crystal; symmetry; case; theory; remark; result
amorphous oxide of In and Zn in the atomic ratio 1:3; -; "O atom (neighbours Zn at 1.89 Å (which has 3 O), Zn at 2.06 Å (4 O), Zn at 2.06 Å (4 O), In at 2.25 Å (5 O); 1.57 Å from the defect) at an O vacancy (charge +2; the missing O was bonded to 1 In and 3 Zn; nearest metals Zn at 2.1 Å, Zn at 2.1 Å, In at 2.5 Å, Zn at 2.8 Å and In at 3.3 Å)"; LAK ΔSCF on r2SCAN geometries; "not checked against measurements; a learned potential made the glass; without the cell's charged background, about 0.2 eV higher per unit of positive charge"; O 1s core-level binding energy shift relative to the O average in the defect-free film 1.20 eV
all-amorphous HfO2-on-InGaZn4O7 stack; -; "O atom (bonded to 1 In at 2.00 Å, 1 Hf at 2.00 Å and 1 Zn at 2.04 Å; bonded to the added In; 1.2 Å into the amorphous HfO2 from the interface) at In on Hf's site (charge -1; 0.6 Å into the amorphous HfO2 from the interface) in a stack"; HSE06 ΔSCF; "atoms' shifts narrowly missed their lab check; one small model of the interface"; change in the same atom's O 1s binding energy on introducing the defect -0.41 eV
amorphous oxide of Ga and Zn in the atomic ratio 1:2; -; "O atom (of a hydroxyl; neighbours Ga at 1.85 Å (which has 4 O), Zn at 2.00 Å (4 O), Zn at 2.32 Å (5 O); H at 1.002 Å; 1.0 Å from the defect) at interstitial H (charge +1; as a hydroxyl; nearest metals Zn at 2.2 Å, Ga at 2.5 Å, Zn at 2.5 Å, Zn at 2.9 Å and Ga at 3.0 Å)"; HSE06 ΔSCF on r2SCAN geometries; "a learned potential made the glass; without the cell's charged background, about 0.2 eV higher per unit of positive charge"; O 1s core-level binding energy shift relative to the O average in the defect-free film 1.13 eV
amorphous Ga-Zn oxide (Ga:Zn = 1:1); -; O atom (neighbours Ga at 1.81 Å (which has 4 O), Ga at 1.82 Å (4 O), Zn at 2.03 Å (5 O)), defect-free, quenched sample 5; LAK ΔSCF on r2SCAN geometries; "not checked against measurements; a learned potential made the glass"; O 1s core-level binding energy shift relative to the O average in the defect-free film 0.00 eV
amorphous In-Zn oxide (In:Zn = 2:1); -; "O atom (neighbours In at 2.09 Å (which has 6 O), In at 2.19 Å (6 O), In at 2.25 Å (5 O); 2.56 Å from the defect) at interstitial H (charge -1; as H on metal; nearest metals In at 1.8 Å, In at 1.9 Å, Zn at 2.6 Å, In at 3.2 Å and Zn at 3.5 Å)"; r2SCAN ΔSCF; "not checked against measurements; a learned potential made the glass; usually not the lowest form at this charge; without the cell's charged background, about 0.2 eV higher per unit of positive charge"; O 1s core-level binding energy shift relative to the O average in the defect-free film -1.02 eV
amorphous Al2O3 on amorphous In3GaZn2O8; -; "O atom (bonded to 1 H at 0.99 Å, 1 Al at 1.99 Å, 1 Zn at 2.07 Å and 1 In at 2.39 Å; bonded to the added H; 0.7 Å into the amorphous In3GaZn2O8 from the interface) at an In vacancy with added 2 H (charge +1; 1.5 Å into the amorphous In3GaZn2O8 from the interface) in a stack"; r2SCAN ΔSCF on HSE06 geometries; "atoms' shifts narrowly missed their lab check; one small model of the interface; includes a wider rearrangement of the stack"; change in the same atom's O 1s binding energy on introducing the defect 1.81 eV
Hf0.5Zr0.5O2/SiO2 on Si(001); -; "O atom (bonded to 3 Si at 1.75 to 1.86 Å; 4.3 Å from the defect's centre; 0.1 Å into the amorphous SiO2 from the Si/SiO2 interface at the channel's lower face) at an O vacancy (charge +2; 1.7 Å into the amorphous SiO2 from the SiO2/Hf0.5Zr0.5O2 interface nearest the channel's lower face) in a stack"; HSE06 ΔSCF; "atoms' shifts narrowly missed their lab check; one small model of the interface"; change in the same atom's O 1s binding energy on introducing the defect 2.24 eV
amorphous HfO2 on amorphous SiO2; -; "added O atom (bonded to 4 Hf at 2.13 to 2.39 Å; 1.7 Å into the amorphous HfO2 from the interface) at interstitial O (charge +2; 1.8 Å into the amorphous HfO2 from the interface) in a stack"; PBEsol ΔSCF on HSE06 geometries; "atoms' shifts narrowly missed their lab check; one small model of the interface; includes a wider rearrangement of the stack; atoms move off their sites"; "EB − ⟨EB⟩ for O 1s (average taken inside the amorphous HfO2 without the defect) 0.76 eV; initial-state (IS) core-level shift ΔEIS of O 1s, with the mean binding energy inside the defect-free amorphous HfO2 taken as zero 0.78 eV; final-state contribution to the O 1s core-level shift relative to the mean line inside defect-free amorphous HfO2 -0.02 eV"
TiN(001)–amorphous SiO2–TiN(001) junction with O added at an areal density of 1.7 nm⁻²; -; "O atom (bonded to 2 Si at 1.64 to 1.76 Å and 1 Ti at 2.17 Å; 3.0 Å from the defect's centre; 2.1 Å into the amorphous SiO2 from the electrode's outer plane) at H on O's site (2.0 Å into the amorphous SiO2 from the electrode's outer plane) in a stack"; LAK ΔSCF on r2SCAN geometries; "atoms' shifts narrowly missed their lab check; one small model of the interface; the shift's zero is unsure by a few tenths of an eV"; O 1s XPS chemical shift from the mean binding energy 3–5.5 Å from the metal electrode in defect-free amorphous SiO2 -0.03 eV
In-Ga-Zn oxide (amorphous, 1:4:1 metal atomic ratio); -; "O atom (neighbours Ga at 1.79 Å (which has 4 O), In at 2.09 Å (5 O), In at 2.14 Å (4 O); 2.48 Å from the defect) at interstitial H (charge -1; as H on metal; nearest metals In at 1.9 Å, In at 2.1 Å, Ga at 2.8 Å, In at 3.0 Å and Ga at 3.0 Å)"; LAK ΔSCF on r2SCAN geometries; "not checked against measurements; a learned potential made the glass; usually not the lowest form at this charge; without the cell's charged background, about 0.2 eV higher per unit of positive charge"; O 1s core-level binding energy shift relative to the O average in the defect-free film -0.69 eV
amorphous In-Ga-Zn oxide (In:Ga:Zn = 2:1:2); -; "O atom (neighbours Ga at 1.88 Å (which has 4 O), In at 2.06 Å (5 O), In at 2.30 Å (6 O); 2.24 Å from the defect) at an O vacancy (charge +2; the missing O was bonded to 2 In and 1 Ga; nearest metals Ga at 2.0 Å, In at 2.2 Å, In at 2.5 Å, Ga at 3.3 Å and Zn at 3.6 Å)"; LAK ΔSCF on r2SCAN geometries; "not checked against measurements; a learned potential made the glass; includes a lasting rearrangement of the glass; without the cell's charged background, about 0.2 eV higher per unit of positive charge"; O 1s core-level binding energy shift relative to the O average in the defect-free film 0.28 eV
HfO2/SiO2 on Si0.5Ge0.5(001) pseudomorphically strained to Si; -; "O atom (bonded to 2 Si at 1.64 Å with an angle of 163°; 2.4 Å into the amorphous SiO2 from the Si0.5Ge0.5/SiO2 interface at the channel's upper face) in a stack"; HSE06 ΔSCF; "atoms' shifts narrowly missed their lab check; one small model of the interface; the alloy is an ordered stand-in"; O 1s CLS (ref. mean BE inside a-SiO2 on the upper channel surface) 0.08 eV
all-amorphous HfO2-on-In3GaZn2O8 stack; -; "O atom (bonded to 3 In at 2.17 to 2.42 Å and 1 Hf at 2.21 Å; 5.0 Å from the defect's centre; 1.1 Å into the amorphous In3GaZn2O8 from the interface) at an O vacancy (charge 0; 0.1 Å into the amorphous HfO2 from the interface) in a stack"; r2SCAN ΔSCF on HSE06 geometries; "atoms' shifts narrowly missed their lab check; one small model of the interface"; EB − ⟨EB⟩ for O 1s (average taken inside the amorphous In3GaZn2O8 without the defect) 0.07 eV
all-amorphous Al2O3-on-SiO2 stack; -; "O atom (bonded to 2 Si at 1.61 to 1.62 Å with an angle of 133°; 5.0 Å from the defect's centre; 1.9 Å into the amorphous SiO2 from the interface) at an O vacancy (charge 0; 3.1 Å into the amorphous SiO2 from the interface) in a stack"; r2SCAN ΔSCF on HSE06 geometries; "atoms' shifts narrowly missed their lab check; one small model of the interface; includes this model's interface dipole"; EB − ⟨EB⟩ for O 1s (average taken inside the amorphous Al2O3 without the defect) 0.83 eV
all-amorphous SiO2-on-InGaZnO4 stack; -; "O atom (bonded to 1 Ga at 1.85 Å, 1 Zn at 1.92 Å and 1 In at 2.12 Å; 2.8 Å from the defect's centre; 4.1 Å into the amorphous InGaZnO4 from the interface) at an O vacancy (charge +2; 2.2 Å into the amorphous InGaZnO4 from the interface) in a stack"; r2SCAN ΔSCF on HSE06 geometries; "atoms' shifts narrowly missed their lab check; one small model of the interface; includes a wider rearrangement of the stack; an unsure alignment; the defect has rebonded away from its first site"; EB − ⟨EB⟩ for O 1s (average taken inside the amorphous InGaZnO4 without the defect) 0.16 eV
α-quartz GeO2; P3121, No. 152; F(O)–Y(Ge) pair, charge -2, atom: O with 1 Ge at 1.70 Å and 1 Y at 2.12 Å, 2.1 Å from the defect; HSE06 ΔSCF on r2SCAN geometries; such values missed their lab check; O 1s XPS chemical shift relative to the defect-free host -2.84 eV
amorphous ZrO2 on amorphous Al2O3; -; "O atom (bonded to 3 Zr at 2.08 to 2.18 Å; 2.6 Å from the defect's centre; 4.5 Å into the amorphous ZrO2 from the other interface) at an O vacancy (charge 0; 5.5 Å into the amorphous ZrO2 from the interface) in a stack"; r2SCAN ΔSCF on HSE06 geometries; "atoms' shifts narrowly missed their lab check; one small model of the interface"; EB − ⟨EB⟩ for O 1s (average taken inside the amorphous ZrO2 without the defect) -0.14 eV
In-Ga-Zn oxide (amorphous, 2:3:1 metal atomic ratio); -; "O atom (neighbours Ga at 1.82 Å (which has 4 O), Ga at 1.86 Å (4 O), In at 2.19 Å (5 O); 3.24 Å from the defect) at an O vacancy holding one H (charge -1; as H on metal; the missing O was bonded to 1 In, 1 Ga and 2 Zn; nearest metals Zn at 1.8 Å, Zn at 1.9 Å, Ga at 2.1 Å, In at 2.4 Å and In at 3.4 Å)"; r2SCAN ΔSCF; "not checked against measurements; a learned potential made the glass; metals trap two of the electrons, and in HSE06 such forms are almost never as stable as charge +1; without the cell's charged background, about 0.2 eV higher per unit of positive charge"; O 1s core-level binding energy shift relative to the O average in the defect-free film 0.24 eV
In-Ga-Zn oxide (amorphous, 1:1:2 metal atomic ratio); -; "O atom (neighbours Ga at 1.86 Å (which has 4 O), Zn at 1.91 Å (4 O), In at 2.03 Å (5 O); 2.88 Å from the defect) at an O vacancy holding one H (charge -1; as H on metal; the missing O was bonded to 1 In, 1 Ga and 2 Zn; nearest metals In at 1.6 Å, Ga at 1.6 Å, Zn at 2.5 Å, Ga at 2.9 Å and Zn at 2.9 Å)"; LAK ΔSCF on r2SCAN geometries; "not checked against measurements; a learned potential made the glass; metals trap two of the electrons, and in HSE06 such forms are almost never as stable as charge +1; without the cell's charged background, about 0.2 eV higher per unit of positive charge"; O 1s core-level binding energy shift relative to the O average in the defect-free film -0.26 eV
amorphous Al2O3 on β-Ga2O3(-201); -; "O atom (bonded to 3 Ga at 1.87 to 1.99 Å; 2.9 Å from the defect's centre; 3.1 Å into the β-Ga2O3 from the interface) at an O vacancy (charge +2; 3.1 Å into the β-Ga2O3 from the interface) in a stack"; HSE06 ΔSCF; "atoms' shifts narrowly missed their lab check; one small model of the interface; the glass has partly ordered"; O 1s XPS binding-energy shift relative to the mean peak position in defect-free β-Ga2O3 0.72 eV
beta-Ga2O3; -; Zr(Ga)–O(i) pair, charge +1, on the Ga site with 6 O at 1.94 to 2.07 Å and the O site with 3 Ga at 1.84 to 1.94 Å, atom: O with 1 O at 1.53 Å, 1 Ga at 2.05 Å and 1 Zr at 2.12 Å, part of the defect; HSE06 ΔSCF on r2SCAN geometries; such values missed their lab check; O 1s core-level shift with respect to the site-averaged pristine bulk value 2.21 eV
zinc blende GaP; F-43m, No. 216; O(P)–Si(Ga) pair, charge 0, atom: O with 1 Si at 1.62 Å and 1 Ga at 1.97 Å, part of the defect; PBEsol ΔSCF on r2SCAN geometries; "such values missed their lab check; one k-point can split like atoms by about 0.3 eV"; O 1s core-level binding energy shift relative to substitutional O on the P site in charge state +1 -0.46 eV
amorphous oxide of Ga and Zn in the atomic ratio 5:1; -; O atom (neighbours Ga at 1.85 Å (which has 4 O), Ga at 1.91 Å (5 O), Ga at 2.00 Å (5 O)), melt-quench model no. 4, without defects; HSE06 ΔSCF on r2SCAN geometries; "not checked against measurements; a learned potential made the glass"; O 1s core-level binding energy shift relative to the O average in the defect-free film -0.23 eV
monoclinic HfO2(010) sandwiched between Mo(110) electrodes; -; "O atom (bonded to 2 Hf at 2.08 to 2.10 Å and 2 Mo at 2.15 to 2.23 Å; 2.9 Å from the defect's centre; 1.8 Å into the monoclinic HfO2(010) from the electrode's outer plane) at N on O's site (1.4 Å outside the electrode's outer plane) in a stack"; r2SCAN ΔSCF; "atoms' shifts narrowly missed their lab check; one small model of the interface; the shift's zero is unsure by a few tenths of an eV"; O 1s core-level binding-energy shift ΔEB from the mean peak position 3 to 5.5 Å from the metal in monoclinic HfO2(010) with the defect absent -0.26 eV
clean m-HfO2(-111); -; "O atom (in C2F3O2; bonded to C, and to Hf of the surface; one of 2 alike) of reacted CF3COOH (split into C2F3O2 (on Hf) and H (on O)), at a coverage of 0.76/nm²"; r2SCAN ΔSCF on r2SCAN+rVV10 geometries; "not checked against measurements; other products may be lower"; "O 1s core-level shift (CLS) from the line of O bound to C in gas-phase CF3COOH -1.75 eV; initial-state contribution to the O 1s core-level shift relative to O bonded to C in gas-phase CF3COOH 0.12 eV; final-state effect on the O 1s core-electron binding energy shift from O bonded to C in gaseous CF3COOH -1.87 eV"
amorphous oxide of In and Ga in the atomic ratio 1:2; -; "O atom (neighbours Ga at 1.88 Å (which has 4 O), Ga at 1.93 Å (4 O), In at 2.12 Å (6 O); 2.1 Å from the defect) at an O vacancy (charge +2; the missing O was bonded to 3 In and 1 Ga; nearest metals Ga at 2.3 Å, In at 2.3 Å, In at 2.4 Å, In at 2.7 Å and Ga at 2.9 Å)"; HSE06 ΔSCF on r2SCAN geometries; "not checked against measurements; a learned potential made the glass; without the cell's charged background, about 0.2 eV higher per unit of positive charge"; O 1s core-level binding energy shift relative to the O average in the defect-free film 0.62 eV
SiO2/Si(001); -; "O atom (bonded to 2 Si at 1.64 to 1.65 Å with an angle of 136°; 3.5 Å from the defect's centre; 0.2 Å into the amorphous SiO2 from the interface) at a Si dangling bond (backed by three Si, a centre of the Pb family) (charge -1; 0.8 Å into the Si from the interface) in a stack"; PBEsol ΔSCF on HSE06 geometries; "atoms' shifts narrowly missed their lab check; one small model of the interface"; "EB − ⟨EB⟩ for O 1s (average taken inside the amorphous SiO2 without the defect) -1.61 eV; initial-state (IS) core-level shift ΔEIS of O 1s, with the mean binding energy inside the defect-free amorphous SiO2 taken as zero -0.34 eV; final-state contribution to the O 1s core-level shift relative to the mean line inside defect-free amorphous SiO2 -1.27 eV"
monoclinic ZrO2; -; C(O)–Y(Zr) pair, charge +3, on the O site with 3 Zr at 2.05 to 2.16 Å, atom: O with 1 C at 1.30 Å, 2 Zr at 2.27 to 2.57 Å and 1 Y at 2.29 Å, 1.3 Å from the defect; PBEsol ΔSCF on r2SCAN geometries; such values missed their lab check; "oxygen 1s core-electron binding energy minus its value at the same site in the defect-free lattice 3.49 eV; O 1s core-level shift with respect to the site-averaged pristine bulk value 3.27 eV"
all-amorphous Al2O3-on-InGaZnO4 stack; -; "O atom (bonded to 3 Al at 1.72 to 1.93 Å; 2.9 Å from the defect's centre; 2.9 Å into the amorphous Al2O3 from the interface) at an O vacancy with 2 N in place of 2 O beside it (charge +3; spin moment 1 μB; 0.5 Å into the amorphous Al2O3 from the interface) in a stack"; PBEsol ΔSCF on HSE06 geometries; "atoms' shifts narrowly missed their lab check; one small model of the interface; the mean of any spin-split line; includes a wider rearrangement of the stack; an unsure alignment; atoms move off their sites"; EB − ⟨EB⟩ for O 1s (average taken inside the amorphous Al2O3 without the defect) 0.84 eV
0.25 ML O(hcp)/Ru(0001)-(2×2); -; "O atom (in a molecule with no bond to the surface; bonded to C and Si) of intact adsorbed SiMe3(OEt), at a coverage of 0.99/nm²"; PBEsol ΔSCF on r2SCAN+rVV10 geometries; not checked against measurements; core-level O 1s binding-energy shift (relative to O bonded to C and Si in gaseous SiMe3(OEt), after adding the adsorbate-free surface's work function) -0.37 eV
orthorhombic Hf0.5Zr0.5O2 between TiN(111) electrodes; -; "O atom (bonded to 2 Ti at 2.14 to 2.33 Å and 3 Zr at 2.22 to 2.37 Å; 2.4 Å from the defect's centre; 1.5 Å outside the electrode's outer plane that the polarization points towards) at a Ti vacancy (in the electrode's outer plane that the polarization points towards) in a stack"; PBEsol ΔSCF on r2SCAN geometries; "atoms' shifts narrowly missed their lab check; one small model of the interface; atoms move off their sites; the stack's own moments are left out; the shift's zero is unsure by a few tenths of an eV"; "O 1s core-level shift vs. the average line 3–5.5 Å from the metal in pristine orthorhombic Hf0.5Zr0.5O2 -0.22 eV; initial-state part of the O 1s shift (relative to the mean line 3 to 5.5 Å from the metal in the orthorhombic Hf0.5Zr0.5O2 without the defect) 0.33 eV; final-state (screening) part of the O 1s shift (relative to the mean line 3 to 5.5 Å from the metal in the orthorhombic Hf0.5Zr0.5O2 without the defect) -0.55 eV"
metal-insulator-metal stack of monoclinic (010) HfO2 with (001) TiN electrodes; -; "O atom (bonded to 1 Si at 1.68 Å and 2 Hf at 2.15 to 2.31 Å; bonded to the added Si; 2.1 Å into the monoclinic HfO2(010) from the electrode's outer plane) at Si on Ti's site (0.5 Å outside the electrode's outer plane) in a stack"; PBEsol ΔSCF on r2SCAN geometries; "atoms' shifts narrowly missed their lab check; one small model of the interface; the stack has a lower, rebuilt form; the shift's zero is unsure by a few tenths of an eV"; "O 1s core-level binding-energy shift ΔEB from the mean peak position 3 to 5.5 Å from the metal in monoclinic HfO2(010) with the defect absent 0.04 eV; O 1s ΔBE, initial-state part (ref. mean line 3–5.5 Å from the metal in defect-free m-HfO2(010)) -0.13 eV; final-state (screening) component of the O 1s binding-energy shift with respect to the mean peak position 3–5.5 Å from the metal in monoclinic HfO2(010) without the defect 0.17 eV"